formula; case; functional; surface energy per unit area [J/m2]
NaCl-type HgO; (1 1 1) face; r²SCAN+rVV10; 0.50